trigonal Pb₂CGe [P3m1] by PET-MAD-S 1.6 (machine-learned potential) (remark: without LO-TO splitting) → highest-frequency Γ mode without LO–TO splitting 447 cm-1
CsCl-type CuY by DFT-PBE (remark: without LO-TO splitting) → highest-frequency Γ mode without LO–TO splitting 141 cm-1
alpha-AlLiO₂, -1.5% strain along [0001], no Poisson relaxation by DFT-r2SCAN (remark: without LO-TO splitting) → highest-frequency Γ mode without LO–TO splitting 736 cm-1
Al2BN3, sheet, +1% biaxial strain in its plane by DFT-PBE (remark: without LO-TO splitting) → highest-frequency Γ mode without LO–TO splitting 1074 cm-1